Tl2CaGeS4 in I-42m, tetragonal; LDA (remark: doubtful: the cell is unstable against strain in DFT); elastic constant C11: 60.74 GPa; elastic constant C12: 16.17 GPa; elastic constant C13: 25.31 GPa; elastic constant C33: 91.25 GPa; elastic constant C44: -13.09 GPa
Au2InSn2Sb in P-4m2, tetragonal; PET-OMAD-S (machine-learned potential); elastic constant C11: 70.79 GPa; elastic constant C12: 67.83 GPa; elastic constant C13: 56.99 GPa; elastic constant C33: 77.26 GPa; elastic constant C44: -0.36 GPa
YSbO4 in I41/a; PBEsol (remark: doubtful: the cell is unstable against strain in DFT); elastic constant C11: 260.1 GPa; elastic constant C12: 132.4 GPa; elastic constant C13: 74.19 GPa; elastic constant C33: 215.9 GPa; elastic constant C44: 28.98 GPa
TaAg2Al3 in P4mm, tetragonal; EAM (force field) (remark: doubtful: it relaxed to a cell whose proportions differ from the given one's by over 8%); elastic constant C11: 194.4 GPa; elastic constant C12: 49.11 GPa; elastic constant C13: 70.46 GPa; elastic constant C33: 82.30 GPa; elastic constant C44: 29.37 GPa
BaWS4 in I41/a; PET-OMat-S (machine-learned potential); elastic constant C11: 42.46 GPa; elastic constant C12: 22.21 GPa; elastic constant C13: 20.74 GPa; elastic constant C33: 36.48 GPa; elastic constant C44: 9.64 GPa
ScHf3Ta2 in P-62m, hexagonal; PBEsol (remark: doubtful: the cell is unstable against strain in DFT); elastic constant C11: 75.95 GPa; elastic constant C12: 193.3 GPa; elastic constant C13: 92.01 GPa; elastic constant C33: 215.7 GPa; elastic constant C44: 29.12 GPa
IrNiGe in P4/nmm; SevenNet-0 (machine-learned potential) (remark: doubtful: it relaxed to a cell whose proportions differ from the given one's by over 8%); elastic constant C11: 158.2 GPa; elastic constant C12: 237.4 GPa; elastic constant C13: 146.9 GPa; elastic constant C33: 245.0 GPa; elastic constant C44: -5.29 GPa
CeNiO3 in R-3c; PET-OMat-S (machine-learned potential) (remark: not the ground state); elastic constant C11: 33.52 GPa; elastic constant C12: 338.0 GPa; elastic constant C13: 81.29 GPa; elastic constant C33: 161.5 GPa; elastic constant C44: 40.03 GPa